| Crystal | Space group | System | Functional | Remark | Result |
|---|---|---|---|---|---|
| a-InGaZnO (In:Ga:Zn = 2:1:3) | - | O atom (bonded to 1 Ga and 2 Zn; to 2 In and 1 Zn without the defect; 2.71 Å from the defect) at interstitial H (charge -1; as a hydroxyl; nearest metals Zn at 2.3 Å, Zn at 2.4 Å, Zn at 2.5 Å, Zn at 2.6 Å and In at 2.8 Å) | DFT-r2SCAN | not checked against measurements; a learned potential made the glass; metals trap two of the electrons, and in HSE06 such forms are almost never as stable as charge +1; includes a lasting rearrangement of the glass; without the cell's charged background, about 0.2 eV higher per unit of positive charge; with the core hole its sign may differ | initial-state oxygen 1s core-electron binding energy minus its mean value in the film without defects -0.26 eV; initial-state contribution to the O 1s binding energy shift, referenced to the same atom with no defect present -0.28 eV |
| amorphous Ga-Zn oxide (Ga:Zn = 1:1) | - | 90 O atoms, defect-free, quenched sample 5 | LAK on r2SCAN geometries | such values missed their lab check; a learned potential made the glass | mean absolute ¹⁷O NQCC (C_Q) over all O nuclei 4.07 MHz; mean absolute ¹⁷O quadrupolar coupling constant C_Q over the 63 sites coordinated by 3 metal atoms 4.59 MHz; mean absolute ¹⁷O quadrupolar coupling constant C_Q over the 27 sites coordinated by 4 metal atoms 2.86 MHz |
| amorphous-phase Zr2Al2O7 | - | one Ar atom, at one cell's bottleneck, in a ring of 6 Zr and 6 O atoms, centred 1.05 Å from the nearest atom of the undisturbed glass, closest contact Ar to O 2.49 Å | rev-vdW-DF2 on r2SCAN+rVV10 geometries | not checked against measurements; a learned potential made the glass; bonds of the glass change; one of the path's saddles is unconfirmed, so the barrier may be too low; a lower path may be missing | permeation barrier (highest point on the lowest-barrier path through the glass, relative to the free gas) 7.17 eV; energy barrier for diffusion along the easiest path through the glass (highest point minus lowest-energy site) 4.68 eV |
| O interstitial near the m-ZrO2(001)/a-SiO2 interface | - | 4.1 Å from interface 1 in a-SiO2, bonded to 2 Si for q = 0 and to 2 Si for q = -2 | DFT-HSE06 | one site in one model; the defect moves or rebonds away from this site | net spin moment of the cell at charge -1 1 μ_B; minimum bond length at the O atom (O–Si bond), charge state -1 1.597 Å; intrinsic atomic orbital (IAO) partial charge of O in charge state -1 -0.93 e; peak single-atom spin from Hirshfeld population analysis, on O, in the -1 charge state 0.83 μ_B |
| GaSb (F-43m) with Cd replacing 1.56% of the Ga atoms (2.7×10²⁰ cm⁻³) | - | neutral dopants in a periodic supercell, lattice constants fixed at the undoped r2SCAN+rVV10 values, without SOC | LAK on r2SCAN geometries | not checked against measurements | L-valley offset from the conduction band edge in the undoped material 0.129 eV; L-valley energy relative to the conduction band edge (doped minus undoped) -0.002 eV; Δ-valley energy at 0.81 Γ–X relative to the CBM (undoped) 0.464 eV; doping-induced change in the Δ-valley energy (k = 0.81 ΓX) relative to the conduction band edge -0.001 eV |
| AlN | - | gallium at the aluminum position adjacent to calcium at the aluminum position, charge +1, spin 1, about C1 symmetry, nucleus: Al with 4 N at 1.86 to 1.91 Å, 5.27 Å from the atom with the most spin | DFT-HSE06 | the isotropic part lacks core polarization | ²⁷Al principal hyperfine constant Aii (smallest in magnitude) -11.7 MHz; intermediate-magnitude principal value of the ²⁷Al hyperfine tensor -13.1 MHz; ²⁷Al principal hyperfine constant Aii (largest in magnitude) -13.3 MHz |
| elementary step CNH2* → NH2* + C* on Ni2Al3(10-11) with Al termination | - | - | harmonic transition-state theory on RPBE//rev-vdW-DF2 | - | log10 of the forward rate constant in s⁻¹ at 200 °C 7.3; log10 of the forward rate constant in s⁻¹ at 300 °C 8.4; log10 of the forward rate constant in s⁻¹ at 400 °C 9.2; base-10 logarithm of the per-site reverse rate constant in s⁻¹ at 300 °C and unit coverages -5.7 |
| SiH2I2 on anatase TiO2(101) fluorinated to 5.2 nm⁻² terminal F plus 5.2 nm⁻² bridging F | - | molecular adsorption, coverage 0.86 nm⁻² | r2SCAN+rVV10 | at best metastable, as a reacted form is lower in r2SCAN+rVV10 | surface deformation energy 0.01 eV; distortion energy of the adsorbate, E_dist,ads 0.00 eV; ΔE_int of the deformed adsorbate and slab -0.45 eV; nonlocal dispersion contribution to the adsorption energy -0.33 eV; change in zero-point energy upon adsorption 0.01 eV; maximum harmonic frequency of the adsorbate 2269 1/cm |
| isolated slab with 6 metal-atom layers built from bulk P21/c Hf0.5Zr0.5O2 in the (-111) orientation | - | Hf and Zr in alternate planes, bare, doped with 1 N for O and 1 F for O per 44 Å² cell, dopants in the middle layers | r2SCAN on r2SCAN+rVV10 geometries | not checked against measurements | E_sol, N from HF and NH3, H2O given off 1.689 eV per N; magnitude of the change in the vacuum-level step ΔE_vac due to doping 0.15 eV |
| zircon-type HfSiO4 | - | nitrogen interstitial | DD-RSH-CAM | the guest may have taken a host atom's site; this charge state isn't settled | N–O nearest-neighbour bond length for charge +5 1.21 Å |
| breaking of the silicon–silicon bond in SiH3-SiH3 (a molecular model of silicon) by the HF2⁻ ion in water | - | 2 additional explicit water molecules, 1 M etchant, associative mechanism | ωB97M-V/SMD//B3LYP-D4 | this method missed its lab check | gas-phase electronic term ΔE‡_gas of the Gibbs energy of activation at 25 °C 33.6 kJ/mol; continuum solvation contribution to the Gibbs energy of activation at 25 °C 18.5 kJ/mol; ZPE part of the Gibbs barrier (25 °C) -0.5 kJ/mol; thermal enthalpy contribution to ΔG‡ at 25 °C 1.6 kJ/mol; entropic component of the activation free energy (−TΔS, 25 °C) 39.2 kJ/mol |
| a single Bi adatom at a B step (with a triangular microfacet) of Ru(0001) | - | - | transition-state theory on r2SCAN+rVV10 with PBEsol's prefactor | this method missed its lab check on barriers; the slab's magnetism may be an artefact | rate constant k(25 °C) per path for descent of the step by hopping 9.8 s⁻¹; rate constant k(100 °C) per path for descent of the step by hopping 1600 s⁻¹; rate constant k(250 °C) per path for descent of the step by hopping 540000 s⁻¹; rate constant k(400 °C) per path for descent of the step by hopping 1.4e+07 s⁻¹ |
| ZrN | Fm-3m | fully relaxed (110)[1-10] shear deformation | DFT-r2SCAN | past the first instability in r2SCAN | minimum eigenvalue of the acoustic tensor at 14% shear strain 56.6 GPa; minimum eigenvalue of the acoustic tensor at 17.5% shear strain 11.1 GPa |
| HfSi(210) surface reaction CHCHC* → CCHC* + H* (Si-terminated slab, cell edges b < c < a) | - | - | r2SCAN+rVV10//rev-vdW-DF2 | not checked against measurements | reaction energy for separately adsorbed reactants and products 0.67 eV |
| gas-phase reaction HfCpH3 → HfCpH2 + H | - | - | a collision-limit estimate on r2SCAN-D4//PBE0-D3(BJ) | not checked against measurements | log10 of the upper limit to the high-pressure-limit rate constant (s⁻¹) at 200 °C -18.7; log10 of the upper limit to the high-pressure-limit rate constant (s⁻¹) at 300 °C -12.4; log10 of the upper limit to the high-pressure-limit rate constant (s⁻¹) at 400 °C -8.1 |
| dissociative electron attachment to gas-phase VF5 yielding VF4⁻ + F | - | - | CCSD(T)//ωB97X-D3(BJ) | not checked against measurements; a large triples correction | thermochemical reaction threshold ΔE(0 K) -0.44 eV |
| β-Si3N4 | - | phosphorus at the silicon position adjacent to phosphorus at the silicon position, net magnetization 1 μB (q = +1), 0 μB (q = 0), metastable geometry for q = 0 | DFT-r2SCAN | one charge is never the lowest (negative U); such energies were too low in their lab check | classical (Franck-Condon) emission energy for radiative electron capture at charge +1 1.12 eV; vertical optical ionization energy, electron to the conduction band, initial charge state 0 3.91 eV; classical (Franck-Condon) emission energy for radiative hole capture at charge 0 1.08 eV; vertical hole photoionization energy of the defect in charge state +1 3.87 eV |
| baddeleyite (ZrO2) | - | tellurium at the oxygen position, charge -1, spin 1/2, on the O site with 3 Zr at a mean 2.09 Å, about C1 symmetry, nucleus: Te with 4 Zr at 2.60 to 2.93 Å and 5 O at 2.71 to 2.99 Å, part of the defect, 2.6 Å from the atom with the most spin | r2SCAN on HSE06 geometries | - | spin density integrated over the atom's Voronoi cell 0.008 electrons |
| MoSi2 | I4/mmm | free-standing [100] nanowire (d = 2.04 nm), 78-atom Mo26Si52 repeat unit | PBEsol on rescaled r2SCAN geometries | functionals differ widely on its moments; its moments gain little, and may vanish with more k-points | density of states at the Fermi level 0.461 states/(eV atom) |
| P on the Ni sublattice at the coincidence-matched interface of Si-terminated NiSi2(111) and N-terminated TiN(111) | - | area per solute 0.88 nm², supercell with 7:12 surface cells, rotation angle 10.9°, in-plane strains in TiN of -2.8% and -2.8% | RPBE | not checked against measurements; an idealized interface, with no sites tried inside the TiN | min E_seg vs. substitutional solute in bulk NiSi2 (E_seg < 0: segregation favored) -2.20 eV |
| amorphous oxide of In and Ga in the atomic ratio 1:2 | - | O atom (bonded to 1 In and 2 Ga; 2.40 Å from the defect) at an O vacancy with one H 4.3 Å away (charge +1; as H on metal; the missing O was bonded to 1 In and 2 Ga; the metals nearest to the vacant site are Ga at 1.9 Å, In at 2.0 Å, Ga at 2.3 Å, In at 2.9 Å and Ga at 3.5 Å) | LAK on r2SCAN geometries | such values missed their lab check; a learned potential made the glass | electric quadrupole coupling constant C_Q of the O-17 nucleus 4.40 MHz |
| Ir(111) surface with a (2×2) overlayer of O in fcc hollows at 0.25 ML coverage | - | band of the Ru-O stretch of O bonded to two Ir and Ru (one mode per cell) at the reacting site after the step RuCp2 → Ru(C5H5)* + C5H5*, computational cell 1.0 nm² in area | DFT-PBEsol | the product may have lower forms | bond length averaged over the stretching bonds 1.977 Å |
| tetragonal perovskite BaTiO3 | - | gadolinium at the titanium position | r2SCAN with HSE06 band edges + a polaron self-interaction correction | the perfect host is probably unstable at 0 K; a charge may not be stable; the host's gap is unsure; the carriers probably lie mostly on the host's atoms; this method missed its lab check; 4f levels left out | (0/−1) thermodynamic transition level above the valence band edge 0.35 eV; (0/−1) thermodynamic transition level below the conduction band edge 2.95 eV |
| TaN | P-6m2 | interstitial iodine (I_i) diffusion, I on the N site with that N atom displaced, fastest direction, in the (001) plane, 1 bar I2, dilute limit, no compound formation | r2SCAN+rVV10 + harmonic transition-state theory on rescaled r2SCAN geometries and vibrations | not checked against measurements; the small cell strains the interstitial, raising its energy; the small cell strains the saddle, raising its energy; one saddle of the network is mostly a move of host atoms, with an assumed prefactor; a lower path may have been missed | log₁₀[Φ/(atoms m⁻¹ s⁻¹)] at 100 °C -279.0; log₁₀[Φ/(atoms m⁻¹ s⁻¹)] at 400 °C -147.1; log₁₀[Φ/(atoms m⁻¹ s⁻¹)] at 800 °C -85.9 |
| amorphous oxide of Ga and Zn in the atomic ratio 5:1 | - | O atom (bonded to 2 Ga and 1 Zn; 2.68 Å from the defect) at interstitial H (charge +1; as a hydroxyl; nearest metals Ga at 2.5 Å, Ga at 2.6 Å, Ga at 3.1 Å, Ga at 3.4 Å and Ga at 3.5 Å) | LAK on r2SCAN geometries | such values missed their lab check; a learned potential made the glass | electric quadrupole coupling constant C_Q of the O-17 nucleus 4.30 MHz |
| Pd2Si | P-62m | calcium at the silicon position, lowest of the nonequivalent sites, elemental-reference or zero-vacancy-energy bounds for the rich limits, equilibrium with other compounds disregarded | RPBE on r2SCAN geometries | not checked against measurements | Ca impurity formation energy in the Pd-rich limit, referenced to bulk Ca -1.16 eV; Ca impurity formation energy in the Si-rich limit, referenced to bulk Ca 0.82 eV |
| amorphous HfO2 with 6.7 OH per nm² | - | band of the bend of OH bonded to two Hf (mixed with the symmetric Hf-O stretch of OH bonded to two Hf; the 7th highest in wavenumber of 7 such; one mode per cell) at the reacting site after the step O-HfCl3* + H2O → O-HfCl2(OH)* + HCl (earlier: HfCl4 binds at O-H and loses Cl as HCl), 1.2 nm² cell | DFT-PBEsol | such values missed their lab check in r2SCAN+rVV10; one small patch, and a learned potential made the glass; the product may have lower forms | harmonic vibrational wavenumber ν̃ 364 1/cm |
| IrO2 | P42/mnm | iodine interstitial, most stable site, I next to 3 O and 1 Ir, host Ir displaced off the lattice sites, I taken from I2 gas | r2SCAN+rVV10 on rescaled r2SCAN geometries | not checked against measurements; the small cell strains the interstitial, raising its energy | dissolution energy neglecting zero-point vibrations 8.41 eV; heat of solution with the ZPE correction calculated in r2SCAN 8.44 eV |
| gas-phase ion-pair formation e⁻ + MoCl4(thf)2 → MoCl3(thf)2⁺ + Cl⁻ + e⁻ | - | thf: tetrahydrofuran | ωB97M-V//ωB97X-D3(BJ) | not checked against measurements | thermochemical reaction threshold ΔE(0 K) 5.63 eV |
| Si3H8* → SiH3SiH2SiH2* + H* step on CsCl-type RuSi(110) with Ru/Si termination and a CO precoverage of 6.2 nm⁻² | - | slab area 0.97 × 10⁻¹⁴ cm² per cell | harmonic transition-state theory on RPBE//rev-vdW-DF2 | it may split as it lands; the reactant is unbound in this method, so this means little | log10 of the forward rate constant in s⁻¹ at 200 °C 6.1; log10 of the forward rate constant in s⁻¹ at 300 °C 7.3; log10 of the forward rate constant in s⁻¹ at 400 °C 8.1 |
| the reaction SiClI* → SiCl* + I* on Si/Ti-terminated Ti5Si3(0001) | - | - | harmonic transition-state theory on rev-vdW-DF2 | this method missed its lab check on barriers; the program warned about an electronic state; further bonds break past the saddle | log10 of the forward rate constant in s⁻¹ at 200 °C 2.3; log10 of the forward rate constant in s⁻¹ at 300 °C 4.2; log10 of the forward rate constant in s⁻¹ at 400 °C 5.4; base-10 logarithm of the per-site reverse rate constant in s⁻¹ at 300 °C and unit coverages -3.8 |
| wurtzite ZnO(10-10) bearing 11.9 F per nm² after fluorination | - | surface Zn atom (bonded to 2 O and 2 F, and to O of the adsorbate; 2.6 Å below the adsorbate-free surface's top heavy atom) beside intact adsorbed acetic acid, coverage 0.75 × 10¹⁴ cm⁻² | HSE06 ΔSCF on r2SCAN+rVV10 geometries | its lab check passed, but had no case like this; the surface is metastable, as it has a lower form | Zn 2p3/2 binding energy shift relative to the substrate peak 0.48 eV |